Calculated properties

Formula, Symmetry, Case, Method, Remark, Result
a free-standing (110) film of 7 cation layers cut from tetragonal (P42/nmc) ZrO2, -, "indexed on a 3.6 × 3.6 × 5.2 Å cell, bare", r2SCAN+rVV10, not checked against measurements; it may have no barrier to the lower form; only metastable, "mean cation Bader charge Q_B in cation layer 1 from the surface, averaged over the upper and lower faces 2.61 e; mean cation Bader charge Q_B in cation layer 2 from the surface, averaged over the upper and lower faces 2.68 e; mean cation Bader charge Q_B in cation layer 3 from the surface, averaged over the upper and lower faces 2.68 e; mean cation Bader charge Q_B in cation layer 4 from the surface, averaged over the upper and lower faces 2.68 e"
SiI2OH adsorbed on the Si-terminated (112) surface of tetragonal WSi2, -, -, rev-vdW-DF2, "some starts fell apart, so it may be short-lived", Bader charge on the adsorbate (net) -0.27 e; ΔΦ (after minus before adsorption) at one adsorbate per 1.24 nm² -0.10 eV; maximum harmonic vibrational wavenumber of the adsorbate 3412 cm⁻¹
aqueous [NbO(C2O4)(OH)2(H2O)]⁻, -, "octahedral, singlet, ligand bound by 2 carboxyl O; ligand, in any protonation state: oxalate", ωB97M-V/SMD//B3LYP-D4 with 12 explicit outer waters, -, net IAO charge on the outer-sphere waters -0.09 e
a free-standing (112) film of 8 cation layers cut from tetragonal (P42/nmc) Hf0.5Zr0.5O2, -, "indexed on a 3.6 × 3.6 × 5.2 Å cell, Hf and Zr in alternate planes, at +1.5% biaxial strain, bare", r2SCAN+rVV10, not checked against measurements; it may have no barrier to the lower form; only metastable, "surface energy γ (mean of both faces, relative to the equally strained crystal) 1.99 J/m²; energy above the unstrained bulk P21/c phase 694.4 meV per cation; energy relative to the most stable structure found for this film 85 meV per cation; absolute value of the vacuum-level discontinuity across the film 0.00 eV"
Al-terminated RuAl(100) surface with one Al atom at 5.8 Å depth replaced by S, -, -, rev-vdW-DF2, this method missed its lab check on pure metals, "incorporation energy of S in place of Al (vs. gaseous H2S less H2 for S, crystalline Al for the removed atom) 1.28 eV"
pristine Ru(0001), -, "reaction Ru(PhEt)(Et-chd) → Ru(PhEt)* + Et-chd* (Ru(PhEt)(Et-chd) = (1-ethyl-1,4-cyclohexadiene)(ethylbenzene)ruthenium) at a full inhibitor layer of pyridine (bound by pyridine → pyridine*; 2.5 per nm²), less one molecule per cell,, 1.57 nm² cell, gas at 10 Pa", transition-state theory on optB88-vdW//r2SCAN+rVV10, "not checked against measurements; from a constrained structure, not a true saddle; the top may be a constrained point on the way into the layer; with estimated vibrations", "k_B T² d ln k/dT for the reaction from the adsorbed state at 250 °C 0.45 eV; log10 k_fwd (k_fwd in s⁻¹, adsorbed reactant) at 250 °C 8.7; log10 of the reverse rate constant in s⁻¹ at 250 °C -3.0; lg of the reactive collision probability at the surface at 250 °C 0.0"
α-cristobalite SiO2(101) with 4.9 single silanols per nm², -, "etch step (*O)2SiF2 + CHF3(g) → (*O)SiF3 + *OCHF2 (CHF3 breaking the Si-O back bond; once the site has reacted with 1 HF), 1.63 nm² cell", r2SCAN+rVV10, -, Si-F distance at the transition state (a bond that the reaction forms) 1.63 Å; O-C distance at the transition state (a bond that the reaction forms) 2.44 Å; fluorine–carbon separation in the transition state for the bond that breaks 2.41 Å; silicon–oxygen separation in the transition state for the bond that breaks 1.79 Å
a-AlN, -, "one Ar atom, at one cell's lowest site, centred 2.19 Å from the nearest atom of the undisturbed glass, closest contact Ar to N 2.46 Å", r2SCAN+rVV10, not checked against measurements; a learned potential made the glass, "insertion energy (from the gas phase, negative when bound) 3.35 eV; ZPE term in the dissolution energy 0.04 eV"
amorphous In-Ga-Zn oxide (In:Ga:Zn = 2:1:1), -, "O atom (bonded to 1 Ga and 2 Zn at 1.82 to 2.00 Å), defect-free, quenched sample 1", LAK on r2SCAN geometries, such values missed their lab check; a learned potential made the glass, C_Q(¹⁷O) -4.43 MHz
"Al0.83Sc0.17N (wurtzite), In content 12.5% of cation sites", -, "stress-free, one quasi-random Al34Sc8In6N48 cell, single domain", HSE06, not checked against measurements, stiffness coefficient C11 327 GPa; stiffness coefficient C12 140 GPa; stiffness coefficient C13 121 GPa; stiffness coefficient C33 280 GPa; stiffness coefficient C44 98 GPa
Al3Sc, "Pm-3m, cubic", "freestanding 3.07 nm (111) film, 13 atomic layers", RPBE on rescaled r2SCAN geometries, -, Fermi-level DOS per atom 0.345 states/(eV atom)
Ni3Si, "Pm-3m, cubic", -, RPBE + defect scattering theory, not checked against measurements; it's magnetic in only some functionals, "ρ_0 per at.% excess Ni (dilute limit, Ni_Si antisites) 73.2 micro-ohm cm"